Simulation summary

At the PBEsol level, GaAlPSb in R3m shows a formation energy from the elements of -0.18 eV per atom. At the optB88-vdW level, Au4Al5Ga3 in P-42m (P-42m order with 42% unlike pairs) (remark: doubtful: it includes the strain energy of another functional's geometry) shows a formation energy from the elements of -0.38 eV per atom. According to rVV10, MoNBr in P-6m2 has a formation energy from the elements of 0.11 eV per atom. According to PBEsol, CuGaO2 (copper(I) gallium oxide) in P3m1 has a formation energy from the elements of -1.06 eV per atom. At the PBEsol level, Mg3P2 (trimagnesium diphosphide) in P-3m1 shows a formation energy from the elements of -0.65 eV per atom. In the lab, Mg3P2 (Ia-3) shows a formation enthalpy of -464.42 kJ/mol (298 K). According to PBE, In3Ga3Al2Sb8 in P3m1 has a formation energy from the elements of -0.12 eV per atom. According to PET-OMAD-S (machine-learned potential), NaHgP in P63mc has a formation energy from the elements of -0.19 eV per atom. At the PBEsol level, MoRh9 in P-6m2 shows a formation energy from the elements of -0.01 eV per atom. At the r2SCAN+rVV10 level, NbSSe in P-6m2 (remark: doubtful: it includes the strain energy of another functional's geometry) shows a formation energy from the elements of -1.11 eV per atom. At the PBE+U level, TlVO3 in Pbcm shows a formation energy from the elements of -2.02 eV per atom. At the MACE-MPA-0 (machine-learned potential) level, Pt4SiGe3 in R3 shows a formation energy from the elements of -0.37 eV per atom. At the PBE+D3(BJ) level, ZnPbO3 in C2/m shows a formation energy from the elements of -1.08 eV per atom. At the PET-OMat-S (machine-learned potential) level, Pd5Ga3 in Pbam shows a formation energy from the elements of -0.62 eV per atom. According to PET-OMat-S (machine-learned potential), Fe2Co2Pd3 in I4mm has a formation energy from the elements of -0.02 eV per atom. At the LDA level, spinel AlV2O4 in Fd-3m (started as Imma) (remark: not the ground state; doubtful: the cell's symmetry or starting geometry may have kept it from a lower structure) shows a formation energy from the elements of -2.69 eV per atom. According to PBEsol, B3NAsSb in P3m1 has a formation energy from the elements of 0.41 eV per atom. According to PBEsol, wurtzite magnesium monosulfide has a formation energy from the elements of -1.42 eV per atom. Measurements on MgS (rocksalt, Fm-3m) find a formation enthalpy of -347.2 kJ/mol, or -1.799 eV/atom (298 K). At the MACE-MPA-0 (machine-learned potential) level, Cd6As3P in R-3m shows a formation energy from the elements of 0.08 eV per atom. At the LDA level, Ge2InSbTe5 in P-3m1 (remark: doubtful: it includes the strain energy of another functional's geometry) shows a formation energy from the elements of -0.12 eV per atom. At the PBEsol level, ZnCdGaAl3O8 in R3m shows a formation energy from the elements of -2.38 eV per atom. At the PBE+U level, Ba5V4O15 in P-3m1 shows a formation energy from the elements of -2.86 eV per atom. At the MACE-MPA-0 (machine-learned potential) level, Li2MgPb in P63/mmc shows a formation energy from the elements of -0.21 eV per atom. According to PBE, Ti3Hf2C2N3 in Imm2 has a formation energy from the elements of -1.41 eV per atom. At the r2SCAN+D4 level, Ag4Cu3In3 in Amm2 (remark: doubtful: it includes the strain energy of another functional's geometry) shows a formation energy from the elements of 0.11 eV per atom. At the PBEsol level, CoPt4Pd3Si8 in Pm shows a formation energy from the elements of -0.68 eV per atom. At the PET-OMAD-S (machine-learned potential) level, Mg7HgSe6Te2 in Amm2 shows a formation energy from the elements of -0.98 eV per atom. According to SCAN, PtSe in P63/mmc (remark: doubtful: it includes the strain energy of another functional's geometry) has a formation energy from the elements of -0.04 eV per atom. At the PET-MAD-S 1.6 (machine-learned potential) level, GeS (germanium(II) sulfide) in P63/mmc shows a formation energy from the elements of -0.12 eV per atom. As measured, GeS (Pnma) has a formation enthalpy of -69 kJ/mol (298 K). According to PET-MAD-S 1.6 (machine-learned potential), Ga5Al3N8 in Cm (Cm order with 50% unlike pairs) has a formation energy from the elements of -1.04 eV per atom. According to PBEsol, Cd4AgGaO6 in P2/m has a formation energy from the elements of -1.03 eV per atom. According to SCAN, SnGeO2 in P21/m (remark: doubtful: it includes the strain energy of another functional's geometry) has a formation energy from the elements of -1.24 eV per atom. At the MS2 level, NaSrIn3P4 in P-43m (remark: doubtful: it includes the strain energy of another functional's geometry) shows a formation energy from the elements of -0.32 eV per atom.